[r2SCAN0] C3IN [P21/m, monoclinic], P = 6 GPa: calculated band gap = 3.99 eV
[DD-r2SCANH] Ti2ScKO6 [Imm2, orthorhombic]: calculated smallest direct gap = 4.261 eV
[MACE-MPA-0 (machine-learned potential)] ScK2SbTe3S [Pm, monoclinic], +2.4% uniaxial strain parallel to [001]: volume = 32.7 Å³/atom
[PBEsol] WSe3 [P21/c]: volume = 22.0 Å³/atom
[LDA] InHg2AgSe4 [I-42m, tetragonal], (001) biaxial strain, ε = -1%: volume = 27.0 Å³/atom
[HISS] LaBr2I [Cmcm] (remark: doubtful: it relaxed to a cell whose proportions differ from the given one's by over 8%): calculated band gap = 3.83 eV
[optPBE-vdW] NbTaBaF6 [P312, trigonal]: mean electron effective mass = 0.27 m_e
[r²SCAN] Al2Sc5N7 [R-3m, rhombohedral], (0001) biaxial strain, ε = +1.5% (remark: without LO-TO splitting): highest zone-center phonon frequency = 717 cm-1